First-principles data

r²SCAN+rVV10 run on single Al adatom at a B-type step on Al(111) finished: nearest-neighbor Al distance at the step foot = 2.70 angstrom, absolute Hirshfeld spin magnetic moment at the base of the step = 0.00 Bohr magnetons